Calculations on the band of the bend of CH bonded to two C and Hf (the 2nd highest in wavenumber of 6 such; one mode per cell) at the reacting site before the step O-H* + (O)2Hf(C5H5)(NMe2)* → (O)3Hf(C5H5)* + HNMe2 (earlier: HfCp(NMe2)3 binds at O-H and loses NMe2 as HNMe2, then the grafted group loses NMe2 as HNMe2 to another O-H) on amorphous SiO2 with 4.1 OH per nm² (1.5 nm² cell) with PBEsol (remark: not checked against measurements; one small patch, and a learned potential made the glass; rough, from few k-points) yield an in-plane infrared intensity I_x + I_y per cell of 0.1 km/mol.